| Crystal | Space group | Functional | Logarithmic derivative of the magnetic moment with respect to volume | Bulk modulus [GPa] |
|---|---|---|---|---|
| Ba₂HfIrO₆ | Fm-3m | r2SCAN | 0.12 | 182 |
| FeCo₃B₄ | Pm | r2SCAN | 3.77 | 291 |
| MnPdCuAu | I-4m2 | r2SCAN | 0.30 | 150 |
| ScSe | P6₃/mmc | r2SCAN | 1.91 | 82.8 |